One impact of a neutral 25 eV Kr atom on fluorinated monoclinic HfO2(-111), with 18.3 F per nm² (incident along the normal, aimed at a point 0.1 Å from the highest Hf atom, on a line that passes 0.54 Å from F 1.8 Å above the top and 0.10 Å from Hf at the top, slab at 0 K, at the moment of the greatest force on the projectile) was studied in r2SCAN molecular dynamics (remark: one trajectory, not a mean), where its net force on the projectile equals 18.2 eV/Å, its distance between the projectile and the nearest F atom equals 1.79 Å, its instantaneous penetration depth of the projectile from the topmost host atom (negative above it) equals -3.08 Å and its kinetic energy (KE) of the impinging particle equals 14.73 eV.